| Crystal | Space group | Functional | Remark | Highest phonon wavenumber at q = 0 (without LO–TO splitting) [cm⁻¹] |
|---|---|---|---|---|
| ZrP2O6F2 | P-3m1 | SevenNet-0+D3(BJ) (machine-learned potential) | without LO-TO splitting | 1086 |
| Cs<sub>2</sub>Rb<sub>2</sub>HgSb<sub>2</sub> | No. 166 | DFT (LDA) | without LO-TO splitting | 213 |